Calculated properties

We ran DFT (LDA) on a (100)-oriented surface of CaMnSi (calcium manganese silicide) (P4/nmm, no. 129) (film 9.8 angstroms in thickness) and found that its density of states within about 0.2 eV of the Fermi level is 0.832 states/eV per atom, its spin polarisation near the Fermi level is -5.76 % and its largest spin moment on one atom is 2.241 μB.

We ran HSE06@PBE on a (001)-oriented surface of KNaTe (potassium sodium telluride) (Pnma, no. 62) (film 9.2 angstroms in thickness) and found that its ionization energy is 4.0 eV.